{"formula": "[CrF3(H2O)3] species in an aqueous medium", "case": "octahedral coordination, spin quartet", "xc": "B3LYP-D4/C-PCM with 12 explicit outer waters", "Cr–F bond length (avg.) [Å]": 1.901, "Cr–water bond distance (avg.) [Å]": 2.031, "total number of HBs donated to the outer solvating waters": 6, "nHB accepted from outer-shell waters": 4}